Calculated properties

compound, symmetry, system, functional, remark, result, measured
Be3HgS4, P-43m, -, SevenNet-0 (machine-learned potential), -, shear modulus (Hill average) 27.66 GPa; Young's modulus (Hill average) 73.61 GPa; elastic constant C11 108.7 GPa; elastic constant C12 54.43 GPa; elastic constant C44 28.02 GPa; Poisson's ratio (Hill average) 0.331, -
trigonal Hg2Mg4S3Se3, P3m1, -, DFT-PBEsol, -, hole mass (harmonic mean over directions) 0.312 m_e, -
tetragonal Mg2CdZn2Se5, I-4m2, -, DFT-PBEsol, -, lowest optical phonon at the zone centre (negative if imaginary) 35.63 cm⁻¹, -
Ca2HfTiO6, P4/mcc, -, MACE-MPA-0+D3(BJ) (machine-learned potential), -, volume 12.1 Å³/atom, -
rhombohedral PdCuO2, R-3m, -, PBEsol+DMFT, -, largest lasting moment of a d shell in the paramagnet 0.663 μB; largest instantaneous moment of a d shell 1.104 μB; mass enhancement of the quasiparticles 2.208, -
tetragonal FePt2Ga, I4/mmm, -, DFT (LDA), -, orbital moment of the most magnetic element 0.020 μB, -
tetragonal Ba4In, I4/m, -, PET-OMAD-S (machine-learned potential), -, bulk modulus 10 GPa, -
Ta2TiSiC4, P3m1, +2% biaxial strain in the (10-10) plane, DFT-r2SCAN, -, theoretical band gap 0.00 eV, -
tetragonal ScRuSn5, P4/mmm, -, vdW-DF2, -, volume 26.8 Å³/atom, -
tetragonal GaAlTe2, I4/mcm, -, LMBJ, -, hole mass (harmonic mean over directions) 0.414 m_e, -
Ta2AgO6, P-1, -, DFT-r2SCAN, "doubtful: a missing or small moment may come from starting with too little spin, or none", theoretical band gap 0.00 eV, -
rhombohedral Rb2KHg3Bi2, R-3m, -, DFT-HSE06, doubtful: it includes the strain energy of another functional's geometry, energy of formation -0.13 eV/atom, -
Cs2Hg2Br2I3Cl, Pm, -0.8% uniaxial strain along [001], DFT-r2SCAN, -, longest distance from I to its first shell of neighbours 2.783 Å; mean transverse strain 0.201 %, -
hexagonal IrGa, P63/mmc, -, DFT-r2SCAN, doubtful: the cell is unstable against strain in DFT, elastic constant C11 135.6 GPa; elastic constant C12 214.4 GPa; elastic constant C13 176.5 GPa; elastic constant C33 340.4 GPa; elastic constant C44 141.8 GPa, -
monoclinic tantalum pentoxide, C2/m, external pressure of 3 GPa, TM, -, onset of strong absorption (10 per μm) 3.293 eV; reflectance at 589 nm 18.57 %; refractive index at 589 nm 2.515; extinction coefficient at 589 nm 0.002; refractive index at 193 nm 1.928; extinction coefficient at 193 nm 1.212, Ta2O5 (phase not stated) at ambient pressure: refractive index 2.28 (at 400 nm)
BeCd6S7, R3, -, DFT-PBEsol, -, elastic constant C13 45.67 GPa; elastic constant C33 108.7 GPa; elastic constant C44 18.69 GPa; Poisson's ratio (Hill average) 0.353; longitudinal speed of sound in a polycrystal 4.464 km/s; transverse speed of sound in a polycrystal 2.129 km/s, -
MgNi2Al, P4/mmm, -, DFT (LDA), -, energy of formation -0.45 eV/atom, -
H-type lanthanum disilicate, P-1, uniaxially strained by -0.8% along [010], DFT-HSE06, -, theoretical smallest direct gap 6.919 eV, -
hexagonal MgZrNi, P-62m, -, DFT-PBEsol, -, density of states within about 0.2 eV of the Fermi level 0.853 states/eV per atom; shear modulus (Hill average) 29.20 GPa; Young's modulus (Hill average) 80.40 GPa; elastic constant C11 136.8 GPa; elastic constant C12 97.16 GPa; elastic constant C13 96.47 GPa, -
fluorite titanium dioxide, -, -, HSE03, -, theoretical smallest direct gap 3.066 eV, "TiO2 (anatase, I41/amd): smallest direct gap 3.5 eV"
trigonal WTiSi2C4, P3m1, "P3m1 ordered phase, 10% dissimilar pairs", rSCAN, -, density of states within about 0.4 eV of the Fermi level 0.284 states/eV per atom, -
RbAlP, C2/m, on the lattice of RbInP, DFT-r2SCAN, -, bulk modulus 13 GPa, -
trigonal SnPt4S7Se3, P3m1, external pressure of 3 GPa, r²SCAN+D3(BJ), -, lattice constant a 3.611 Å; lattice constant c 24.80 Å; density 8.065 g/cm³; mean distance to the nearest neighbour 2.445 Å; shortest distance from Se to its first shell of neighbours 2.470 Å; longest distance from Se to its first shell of neighbours 2.640 Å, -
tetragonal CuZr2Sb3, P-4m2, -1% equibiaxial strain in (001), DFT (LDA), -, "density of states within about 0.2 eV of the Fermi level 0.560 states/eV per atom; energy relative to the unstrained cell 2.590 meV/atom; mean in-plane stress, positive in tension -1.907 GPa", -